We ran G0W0 with spin-orbit coupling on Sr2Nb2O7 (space group C2/m) and found that its calculated electronic band gap is 6.54 eV. As measured, Sr2Nb2O7 (layered perovskite, Cmc21) has a band gap of 3.9 eV.
We ran Boltzmann equation in r2SCAN+rVV10 on Cd4TeSeS2 (space group I-42m) and found that its relative coherence contribution to the lattice thermal conductivity at 300 K (BTE, r2SCAN) is 2.12 %, its κ_ph anisotropy ratio (max/min, 300 K, r2SCAN-BTE) is 1.12, its lowest principal lattice thermal conductivity at 300 K from the phonon Boltzmann equation with r2SCAN force constants is 3.90 W m-1 K-1, its average relative linewidth ⟨Γ/ω⟩ at 300 K from the r2SCAN phonon Boltzmann equation is 2.15 % and its orientation-averaged phonon thermal conductivity at 300 K from r²SCAN Boltzmann transport calculations is 4.21 W m-1 K-1.
When Sr3Ta2O8 (space group C2/c) is calculated with HSE, the calculated electronic band gap is 5.62 eV.
When a Ta2ReB2(211) slab (space group #127) is calculated with r²SCAN, the workfunction is 4.38 eV.
When Li2CdO2 (space group P-3m1) is calculated with strained cells' stresses (r2SCAN), the longitudinal elastic constant c_l (input to AMSET) is 185 GPa.
When cuprous sulfide (space group #96) is calculated with AMSET without the carriers' screening of phonons (r2SCAN's bands fitted to HSE06's, with spin-orbit coupling), the AMSET hole drift mobility at T = 600 K is 8 cm²/(V s), the AMSET power factor S²σ at optimal hole doping at 600 K is 43.8 μW/(cm K²), the p-type Seebeck coefficient S (10¹⁹ cm⁻³, 600 K, AMSET) is 609 μV K⁻¹, the figure of merit zT at 600 K and optimal hole doping, using an assumed value of κ_l is 1.38, the μ_h (AMSET, 600 K, second-best axis) is 8 cm²/(V s) and the hole POP scattering rate at 600 K (undoped crystal) is 77.6 per ps.
We ran r²SCAN on Rb2W2O7 (space group P21/c) and found that its D_calc is 6.34 g/cm^3, its decomposition energy (negative if stable) is -19 meV per atom and its cohesive energy is 5.78 eV atom⁻¹.
We ran r2SCAN+rVV10 on Tl2CdSiTe4 (space group I-42m) and found that its compression modulus is 28 GPa.
When GeSb4Se7 (space group P-3m1) is calculated with vdW-DF-cx, the net magnetization is 0.00 μB per atom.
We ran phonons alone in r2SCAN, at 300 K on Zr5C4O (space group #166) and found that its r2SCAN electron mean free path at 300 K, including any spin-orbit correction is 2.6 nm and its phonon-limited electrical resistivity at 300 K (r2SCAN, including any spin-orbit correction) is 64.42 uOhm cm.
When CaRu2Ge2 (space group #139) is calculated with anisotropic Eliashberg theory in r2SCAN, the superconducting transition temperature from anisotropic Eliashberg theory in r2SCAN, including any correction for spin-orbit coupling is 0.0 K.
We ran the bands' velocities (r2SCAN, with PBEsol's spin-orbit correction) on Y5Ni2Bi (space group #140) and found that its ħω_p (r²SCAN) is 1.76 eV.
When AgCd2AlSe4 (space group #121) is calculated with r2SCAN+rVV10, the D_calc is 5.33 g/cm^3, the decomposition energy (negative if stable) is -1 meV per atom and the cohesive energy is 3.26 eV atom⁻¹.
When AgBi3O6 (space group #10) is calculated with HSEsol (remark: without LO-TO splitting), the highest Γ-point phonon frequency is 610 1/cm.
We ran r2SCAN+rVV10 on SrLa4Te5 (space group #87) and found that its calculated electronic band gap is 0.00 eV.
When Heusler Ru2VGa is calculated with r²SCAN, the mean atomic volume is 13.3 Å^3/atom.
We ran r²SCAN on YFe5B2 (space group #71) and found that its largest atomic magnetic moment is 2.36 μB, its magnetization is 1.31 T, its absolute spin polarisation at the Fermi level is 6 % and its ferromagnetic stabilization energy relative to the lowest competing magnetic order is 131 meV per magnetic atom.
We ran r²SCAN on Sr3Pd2Au3 (space group P-62m) and found that its formation energy per atom is -0.71 eV atom⁻¹.
When Sr2Ge3O8 (space group #14) is calculated with r2SCAN0, the high-frequency relative permittivity is 2.72, the lowest Γ-point optical vibrational wavenumber is 41 1/cm and the highest phonon frequency at Γ with the non-analytical term correction is 955 1/cm.
We ran HSE on pyrochlore cadmium pyrotantalate and found that its high-frequency relative permittivity is 4.71, its lowest Γ-point optical vibrational wavenumber is 40 1/cm and its highest phonon frequency at Γ with the non-analytical term correction is 932 1/cm.
We ran r²SCAN on ordered In0.75Ga0.25P (space group #215) and found that its mean atomic volume is 24.3 Å^3/atom.
We ran r²SCAN on Na6InSn2 (space group #63) and found that its formation energy per atom is -0.22 eV atom⁻¹.
When BaLa2ZnO5 (space group #140) is calculated with DD-r2SCANH with spin-orbit coupling, the bandgap difference (lowest direct − fundamental, DD-r2SCANH) is 0.33 eV.
When MnP-type MoAs (space group Pnma) is calculated with r²SCAN, the D_calc is 8.72 g/cm^3, the decomposition energy (negative if stable) is 43 meV per atom, the cohesive energy is 4.51 eV atom⁻¹ and the electronic DOS g(E_F) is 0.51 per eV per atom.
We ran r²SCAN on Sc5AsSe5 (space group #12) and found that its minimum over directions of the phonon-limited resistivity ρ at 300 K (r2SCAN, with SOC correction if any) is 25.24 uOhm cm.
We ran r2SCAN+U on the (110) surface of MgV2O6 (space group P-1) and found that its E_surf is 0.50 J/m².
When a Sr3Ge2O7(010) slab (space group #14) is calculated with r2SCAN+rVV10, the E_surf is 0.92 J/m².
When La6Ge3N2 (space group #139) is calculated with r²SCAN, the net magnetization is 0.00 μB per atom.
We ran r²SCAN on Ca2AlF7 (space group #62) and found that its compression modulus is 78 GPa.
When CaAu4Al2 (space group #139) is calculated with r²SCAN, the net magnetization is 0.00 μB per atom.
We ran a photodiode's simulation (drift-diffusion, with HSE06's gap and AMSET on r2SCAN's bands) on hexagonal gallium(II) telluride and found that its photodetector bandwidth is 31.22 GHz, its bandwidth-efficiency product is 18.53 GHz and its saturation photocurrent density is 3664.9 A/cm².
When ordered Bi2Te1.5S1.5 (space group #160) is calculated with strained cells' stresses (r2SCAN+rVV10), the longitudinal elastic constant c_l (input to AMSET) is 58 GPa.